Calculated properties

formula & symmetry & theory & result \\
\hline
PbZrO4 & I41/a & perturbation theory (r2SCAN) & ε_∞ used in AMSET 6.0 \\
MnCoGa2(103) slab & P4/mmm & r2SCAN & work function 4.41 eV \\
AgCdInSe3(001) slab & I-42d & r2SCAN+rVV10 & surface energy γ 0.54 J m⁻² \\
Ag3ZnIn & P213 & PBEsol & bulk modulus 98 GPa \\